Compound; Symmetry; Method; ion-clamped dielectric constant (r²SCAN)
BeO6V2; C2/c; r2SCAN; 3.73